Within r2SCAN, a Ge atom occupying an As lattice site (site 1 of 3) in Ga₇BAs₄Sb₄ (Amm2) (doped with 12.5% germanium) is found to have an a of 4.056 angstrom, a b-axis lattice constant of 8.183 angstrom, a c-axis length of 23.40 angstrom, an average distance from the dopant site to its 4 nearest neighbors of 2.424 angstrom and a relative change in volume per atom of -0.113 %. A (110) film of LaSb (about 15 Å thick) was studied in PBEsol (remark: doubtful), where its DOS within ~0.2 eV of E_F equals 0.472 states/eV per atom. ZrTl₂Cl₄Br₂ (C2/m) was studied in WC, where its aggregate shear-wave velocity V_S equals 0.864 km/s and its Debye temperature from elastic constants equals 94.34 K. Within HSE03, a (112̄0) slab of HfTiCrN₃ (P3m1) (6.1 Å thick film) (remark: not the ground state; doubtful: this k-mesh is coarse for a metal) is found to have a work function of 3.16 eV. A (100) slab of Ga₂ZnTi₅ (I4/mmm) (6.0 Å thick film) was studied in PBEsol, where its DOS within ~0.2 eV of E_F equals 1.575 states/eV per atom. Within HSE06, a Mn atom occupying a Ni lattice site in NiHf₄Si (I422) (1/4 substitution) (remark: doubtful: it includes the strain energy of another functional's geometry) is found to have a substitution energy E_sub of 2.54 eV. The (10-10) surface of La3PdSn3Ge2 (P-62m) (6.6 Å film) was studied in r2SCAN, where its DOS within ~0.2 eV of E_F equals 0.554 states/eV per atom. A Cu atom occupying a Co lattice site (site 2 of 2) in Co₃Se₄O₁₀Cl₂ (C2/m) (1/6 substitution) was studied in r2SCAN (remark: doubtful), where its calculated largest gap near E_F equals 0.998 eV and its calculated gap between the highest occupied and lowest unoccupied levels equals 0.434 eV. A (100) slab of TiSi (Cmmm) (5.4 Å thick film) was studied in r2SCAN, where its mean distance to the closest neighbouring atom equals 2.659 angstrom, its film thickness (nucleus to nucleus) equals 3.731 angstrom and its minimum atomic pair distance r_min equals 2.653 angstrom. An In atom occupying a Si lattice site in Al₆CoSi₂ (P31m) (1/12 substitution) was studied in BLYP, where its DOS within ~0.4 eV of E_F equals 0.260 states/eV per atom. A (001) slab of NaCl (5.6 Å thick film) was studied in PBEsol, where its surface formation energy equals 0.16 J m⁻². Experimentally, it has a surface energy of 0.3 J/m² ((001) face, extrapolated to 0 K, cleavage or contact angle). A neutral Au-on-Ru antisite in RuAuZn2 (P4/mmm) (32-atom cell, from the pure elements) was studied in optB88-vdW (remark: doubtful: it includes the strain energy of another functional's geometry), where its defect formation energy equals 0.04 eV. A Ge atom occupying a Ga lattice site (site 4 of 6) in Ga₆N₃As₂Sb (Cm) (1/18 substitution) was studied in PBEsol, where its a equals 11.93 angstrom, its b-axis lattice constant equals 3.610 angstrom, its c-axis length equals 10.51 angstrom, its average distance from the dopant site to its 2 nearest neighbors equals 2.361 angstrom and its relative change in volume per atom equals 0.547 %. A (110) slab of RuH (Fm3̄m) (11.2 Å thick film) was studied in r2SCAN, where its DOS within ~0.2 eV of E_F equals 0.690 states/eV per atom. A (100) slab of PtCo₃ (I4/mmm) (7.2 Å thick film) was studied in HSE06 (remark: doubtful: the cells may be in different spin or electronic states, so their differences needn't come from the stated change), where its work function equals 4.47 eV. Within r2SCAN, AlTlAg₂S₄ (I4̄) is found to have a formation energy from the elements of -0.57 eV atom⁻¹. Within PBEsol, PdNbSi (P6̄2m) is found to have a formation energy from the elements of -0.70 eV atom⁻¹. Within vdW-DF2, a (100) slab of Ag₅Pd (Cmmm) (4.0 Å thick film) (remark: doubtful: it includes the strain energy of another functional's geometry) is found to have a surface formation energy of 0.64 J m⁻². A (110) slab of Al₅Ni₂Co₂Ir (P4mm) (8.2 Å thick film) was studied in r2SCAN, where its DOS within ~0.2 eV of E_F equals 0.407 states/eV per atom, its spin polarization near the Fermi level equals 14.82 % and its largest local spin magnetic moment μ_spin equals 1.162 μ_B. Within HISS+SOC, Mo2Pt4Ni3 (C2/m) is found to have a calculated band gap E_g of 0.00 eV. Within PBEsol, In substituting for Ge (site 1 of 3) in La2Ni3MnGe4 (P-4m2) (1 in 16) is found to have a DOS within ~0.4 eV of E_F of 0.642 states/eV per atom, a spin polarization near the Fermi level of 4.11 %, a total spin magnetic moment of the cell of 10.87 μ_B and a largest local spin magnetic moment μ_spin of 2.890 μ_B. A Cd atom occupying a Cu lattice site in 3R-CuYO₂ (1/7 substitution) was studied in LDA+U (remark: doubtful), where its total spin magnetic moment of the cell equals 0.482 μ_B and its largest local spin magnetic moment μ_spin equals 0.156 μ_B. Within r²SCAN-L, a Bi atom occupying a Mg lattice site in chalcopyrite MgSiAs₂ (I4̄2d) (1/16 substitution) (remark: doubtful: it includes the strain energy of another functional's geometry) is found to have a substitution energy E_sub of 3.10 eV. Within r2SCAN, a (100) slab of RbO₂F₂ (C2/m) (6.7 Å thick film) is found to have a DOS within ~0.2 eV of E_F of 0.232 states/eV per atom.